Q: What does LDA give for CsKHf2Te4 (space group Pm) (remark: doubtful: it includes the strain energy of another functional's geometry)?
A: The energy of mixing from KHfTe2 and CsHfTe2 in the R3m structure is 11.22 meV/atom.